DFT results

Q: What does PBEsol with a finer k-mesh on r2SCAN+rVV10 geometries give for a shorted capacitor of polar (Pca21) Hf0.5Zr0.5O2 (111) between Ru(0001) electrodes (6 cation planes thick, ordered alloy, hcp Ru strained to fit the film, abrupt single-domain model, polarization counted from cubic fluorite, with 1/4 O added for each outermost cation at its top interface, at the bottom electrode) (remark: the same calculation in r2SCAN+rVV10 missed its lab check; includes any change in the interface's bonding)?
A: The ferroelectric modulation of the electron barrier height (polarisation away from minus towards the electrode) is -0.19 eV.

Q: What does RPBE on r2SCAN+rVV10 geometries give for a wurtzite Al₀.₆₇Sc₀.₃₃N(0001) thin-film capacitor with its top and bottom V(001) electrodes shorted together (8 cation planes thick, ordered alloy with zigzag chains of the rarer cation, bcc V strained to fit the film, single domain) (remark: the same calculation in r2SCAN+rVV10 missed its lab check; the electrode is strained by up to 5.4%; an interface reacted; a band edge is near the Fermi level in r2SCAN+rVV10, so carriers may spill into the film; includes any change in the interface's bonding)?
A: The ferroelectric modulation of the electron barrier height (polarisation away from minus towards the electrode) is 0.76 eV.